wurtzite MgO, (11-20) slab, 16.5 Å thick by r²SCAN => electron affinity 2.01 eV; vs measured: MgO (Fm-3m): electron affinity = 1.2 eV
PbSbS2Br (space group C2/m), (100) surface, 20.5 Å film by PBEsol => electron affinity 4.25 eV
TaSiC2 (space group P3m1) by PBE => density of states within about 0.4 eV of the Fermi level 0.300 states/eV per atom
HfSeTe, Sb_Se in a sheet, with 25% antimony by PBEsol => height between the outermost atoms 3.703 Å, mean distance from the doped site to its 3 nearest neighbours 2.837 Å, change in area per atom -0.724 %
MnFe2Co (space group Imma) by PBEsol => calculated band gap 0.00 eV
NaTl (space group Pm-3m), (110) slab, 8.1 Å thick by vdW-DF2 => density of states within about 0.2 eV of the Fermi level 0.626 states/eV per atom
MnBi2Te4, neutral V_Te (next to 3 Mn) in a sheet, calculated in a cell of 28 atoms by PBEsol (remark: doubtful) => work function 4.25 eV
Mg8S6SeTe (space group Cm) by PBE => mean electron mass 0.23 m_e
YTiO3 (space group R3c) by r²SCAN => calculated band gap 0.00 eV; vs measured: YTiO3 (phase not stated): band gap = 1.0 eV (Mott insulating phase, approximate)
MgZn5O6 (space group P31m), (10-10) surface, 4.9 Å film by PBE => surface energy 0.93 J/m2
KLiTaNbO6 (space group C2) by r²SCAN (remark: doubtful) => mean electron mass 3.61 m_e
GaSe, isolated sheet by LDA => electron affinity 4.04 eV
Mn3Ga (space group P-6m2) by PBEsol => lattice constant a 2.559 Å, lattice constant c 7.954 Å, density 8.633 g/cm³, mean distance to the nearest neighbour 2.439 Å, mean distance from Ga to its 12 nearest neighbours 2.557 Å; vs measured: Mn3Ga (tetragonal, I4/mmm): density = 7184 kg/m³ (300 K, from X-ray cell)
Mg3CdZn2O6 (space group Pm), neutral Mg vacancy (site 1 of 3), 24-atom cell by PBE => net spin moment of the cell 1.999 μB, largest spin moment on one atom 0.382 μB
NbWAl6 (space group P4/mmm), Zn_Al (next to 8 Al and 4 W), with 8.33% zinc by LAK => density of states within about 0.4 eV of the Fermi level 0.252 states/eV per atom
monoclinic MoTe2, Se_Te (site 3 of 4), 1 in every 16 substituted by LDA (remark: doubtful: it includes the strain energy of another functional's geometry) => substitution energy -0.60 eV
In2AlN3 (space group P3m1), neutral V_N (site 6 of 6), 48-atom supercell, referenced to the pure elements by r²SCAN => defect formation energy 3.75 eV
GaAl4PAs4 (space group R3m), (11-20) surface, 4.0 Å film by PBEsol0 => electron affinity 3.23 eV
Al6Ga2P7Sb (space group Cm) by PBE+D3(BJ) => energy of formation -0.45 eV/atom
PtPdGe2 (space group Pmn2_1), (100) slab, 7.4 Å thick by PBE => density of states within about 0.4 eV of the Fermi level 0.472 states/eV per atom
hR6-CaSi2, As_Si (site 1 of 2), 1 in every 16 substituted by r²SCAN => density of states within about 0.4 eV of the Fermi level 0.218 states/eV per atom
SiSn (space group Cm), (010) surface, 4.2 Å film, hydrogen-capped by PBEsol => ionization energy 4.92 eV
NaBaBi (space group P31m), neutral Na_i, calculated in a cell of 27 atoms by PBEsol (remark: doubtful) => net spin moment of the cell 0.243 μB, largest spin moment on one atom 0.014 μB
InAlP2 (space group Pmc2_1), (010) slab, 13.8 Å thick by rVV10 => calculated smallest direct gap 1.428 eV; vs measured: Al0.5In0.5P (alloy, F-43m): smallest direct gap = 2.61 eV (film, 6e+17 carriers per cm³, p-type cladding layer in laser structure, photoreflectance)